{"formula": "cubic Y₂O₃", "sg": "Ia3̄, cubic", "case": "point defect Er_Y, on the 24d site with 6 O neighbours at a mean 2.28 Å", "xc": "r²SCAN", "remark": "this charge state isn't settled", "Er–O nearest-neighbour bond length for charge +1 [Å]": 2.21, "magnitude of the Er displacement from its lattice site for defect charge +1 [Å]": 0.12, "Er–O nearest-neighbour bond length for charge -1 [Å]": 2.21, "magnitude of the Er displacement from its lattice site for defect charge -1 [Å]": 0.12}
{"formula": "α-Al₂O₃", "sg": "R3̄c, rhombohedral", "case": "point defect Er_Al", "xc": "HSE", "Er–O nearest-neighbour bond length for charge +1 [Å]": 2.06, "magnitude of the Er displacement from its lattice site for defect charge +1 [Å]": 0.33, "Er–O nearest-neighbour bond length for charge 0 [Å]": 2.05, "magnitude of the Er displacement from its lattice site for defect charge 0 [Å]": 0.30}
{"formula": "inverse spinel Zn₂SnO₄", "sg": "P4₁22, tetragonal", "case": "point defect Er_Zn, on the 4c site with 4 O neighbours at a mean 1.99 Å", "xc": "DD-RSH-CAM", "Er–O nearest-neighbour bond length for charge +1 [Å]": 2.10, "magnitude of the Er displacement from its lattice site for defect charge +1 [Å]": 0.01}
{"formula": "baddeleyite (ZrO₂)", "case": "point defect Er_Zr", "xc": "HSE", "remark": "this charge state isn't settled", "Er–O nearest-neighbour bond length for charge +2 [Å]": 2.13, "magnitude of the Er displacement from its lattice site for defect charge +2 [Å]": 0.26, "Er–O nearest-neighbour bond length for charge +1 [Å]": 2.17, "magnitude of the Er displacement from its lattice site for defect charge +1 [Å]": 0.19, "Er–O nearest-neighbour bond length for charge -1 [Å]": 2.18, "magnitude of the Er displacement from its lattice site for defect charge -1 [Å]": 0.04}